Calculated properties

- V_O + N near the interface of a-Al2O3 on bixbyite In2O3(001), 4.7 Å inside the bixbyite In2O3 layer, measured from interface 1: r2SCAN (remark: one site in one model; a metastable level in HSE06; the same calculation in HSE06 missed its lab check) transition level above valence band of bixbyite In2O3 (+2/+1) 0.15 eV, transition level above valence band of bixbyite In2O3 (+1/0) 0.54 eV